First-principles data

Compound & Space group & Case & Method & Remark & Result \\
\hline
orthorhombic SnCu$_2$BaSe$_4$ & Ama2 & - & r2SCAN+rVV10 & - & quadrupole splitting of ¹¹⁹Sn 0.32 mm/s \\
tetragonal TcNbZr & P4/nmm & spin-orbit: if heavy & r2SCAN meta-GGA & - & phonon-limited resistivity at 300 K along the best direction in r2SCAN, with any correction for spin-orbit coupling 20.38 μΩ cm; ratio of the highest to the lowest resistivity by direction in r2SCAN, with any correction for spin-orbit coupling 1.85; phonon-limited resistivity at 77 K by Ziman's formula in r2SCAN, with any correction for spin-orbit coupling 3.76 μΩ cm; rise of the phonon-limited resistivity with temperature at 300 K in r2SCAN, with any correction for spin-orbit coupling 0.361 % per K; Drude lifetime of the electrons at 300 K in r2SCAN, with any correction for spin-orbit coupling 8.4 fs; plasma energy in r2SCAN 4.92 eV \\
HfIr2Zn & Fm-3m & - & r2SCAN meta-GGA & - & formation energy -0.80 eV per atom \\
two-layer pseudowollastonite (CaSiO$_3$) & - & - & Meep, on r2SCAN with the gap of HSE06 & - & wire-grid extinction ratio at 193 nm 0.0 dB; wire-grid transmittance at 193 nm 96 % \\
orthorhombic Nb$_2$Cd$_3$O$_8$ & Cmce & - & HSE06 hybrid DFT & with a line 86% as strong at 279 cm⁻¹ & frequency of the strongest Raman line in HSE06 865 cm⁻¹ \\
tetragonal Sn$_2$Ba$_3$ & P4$_3$2$_1$2 & - & Boltzmann equation in r2SCAN+rVV10 & - & share of the lattice thermal conductivity that is tunnelling between modes at 300 K by the Boltzmann equation in r2SCAN 16.61 %; ratio of the best direction's lattice thermal conductivity to the worst's at 300 K by the Boltzmann equation in r2SCAN 1.04; lattice thermal conductivity in its worst direction at 300 K by the Boltzmann equation in r2SCAN 0.82 W/(m K); mean width of the phonons, as a share of their frequency, at 300 K by the Boltzmann equation in r2SCAN 1.88 %; mean lattice thermal conductivity at 300 K by the Boltzmann equation in r2SCAN 0.84 W/(m K) \\
tetragonal Au$_7$Cu$_3$ & P4/mmm & gap: HSE06, wavelength: 205, period: 100, width: 30, height: 150 & Meep, on PBEsol & - & wire grid's extinction ratio at 205 nm 20.4 dB; wire grid's transmittance at 205 nm 31 % \\
Bi2Si3O9 & P63/m & - & r2SCAN meta-GGA & without LO-TO splitting & highest zone-center phonon 1078 cm⁻¹ \\
rock-salt TaC & Fm-3m & - & r2SCAN meta-GGA & - & spread of the superconducting gap over the Fermi surface in r2SCAN 26 %; coherence length without defects in r2SCAN 58 nm; London penetration depth without defects in r2SCAN 33 nm; product of λ and the phonons' mean square energy in r2SCAN 1237 meV²; logarithmic mean energy of the phonons that couple in r2SCAN 19.7 meV \\
CoMn2O4 & I41/amd & (211) surface & r2SCAN meta-GGA & - & surface energy 1.21 J/m² \\
tetragonal PbGa$_2$MgAs$_4$(110) slab & I$\bar{4}$2m & - & r2SCAN+rVV10 & - & surface energy 0.73 J/m² \\
cadmium ferrite (Fe$_2$CdO$_4$) & - & gap: HSE06, wavelength: 589, thickness: 30 & r2SCAN+U with independent particles and HSE06's gap, at 589 nm & - & refractive index at 589 nm, if that lies below the direct gap 2.28; birefringence at 589 nm, if that lies below the direct gap 0.002 \\
SrMn(SeO₃)₂ & #14 & - & Meep, on r2SCAN+U with the gap of HSE06 & - & wire-grid extinction ratio at 248 nm 1.4 dB; wire-grid transmittance at 248 nm 94 % \\
monoclinic InAsTe$_3$ & P2$_1$/m & - & r2SCAN+rVV10 & - & free path beyond which half of the heat is carried at 300 K by the Boltzmann equation in r2SCAN 20.9 nm; share of the heat-carrying phonons' scattering that is by four-phonon collisions at 300 K by the Boltzmann equation in r2SCAN 7.0 %; rise in the lattice thermal conductivity in r2SCAN with dispersion forces at 300 K with one isotope of each element 0.19 % \\
orthorhombic Cu$_2$AgSbS$_4$ & Pmn2$_1$ & - & optB86b-vdW & - & magnetic moment 0.00 μB per atom \\
monoclinic Ta$_2$Zr$_2$C$_3$(101) slab & C2/m & - & r2SCAN meta-GGA & - & surface energy 2.27 J/m² \\
ZrNb2C3 & Immm & - & r2SCAN, from the Fermi surface & - & mean plasma frequency 6.10 eV \\
tetragonal SnBe$_2$GeP$_4$(114) slab & I$\bar{4}$ & - & r2SCAN meta-GGA & may be polar & surface energy 1.15 J/m² \\
orthorhombic Sn$_4$CoLa$_2$(013) slab & Amm2 & - & r2SCAN meta-GGA & - & surface energy 0.85 J/m² \\
hexagonal FeSc$_6$As$_2$ & P$\bar{6}$2m & - & r2SCAN+rVV10 & - & width of the hyperbolic range of photon energy 0.00 eV; chroma C* 9; lightness L* 72; redness a* 0.00; yellowness b* 9; least plasma energy over polarisations 1.73 eV \\
tetragonal ordered In$_{0.75}$Ga$_{0.25}$Te & I$\bar{4}$2m & - & r2SCAN meta-GGA & - & formation energy -0.37 eV per atom \\
monoclinic Ti$_4$HfN & C2/c & - & DFT (PBEsol) & - & theoretical band gap 0.00 eV \\
orthorhombic ZnMg$_2$Te$_3$(310) slab & Cmc2$_1$ & - & r2SCAN meta-GGA & - & surface energy 0.32 J/m² \\
rhombohedral Y$_5$CSe$_4$ & R$\bar{3}$m & - & r2SCAN, for the best-conducting or the mean polarisation & above a zero of ε1 at 1.82 eV that is too damped to count & energy of the lowest plasmon for the best-conducting or the mean polarisation 17.10 eV \\